Computed values

With DFT-r2SCAN, we obtain for trigonal HfTa3C2 (#164) a bulk elastic modulus of 242 GPa.

With DFT-r2SCAN, we obtain for tetragonal CrNi6In (#123) a bulk elastic modulus of 182 GPa.

Calculations on tetragonal NaI3O8 (#81) with DFT-r2SCAN yield a bulk elastic modulus of 19 GPa.

With DFT-PBEsol, we obtain for monoclinic Ba4Nb25O40 (#10) a bulk elastic modulus of 186 GPa.